WC gives RbTaBr3 (P63/mmc) (remark: doubtful: it includes the strain energy of another functional's geometry) a ΔE_f of -1.05 eV/atom.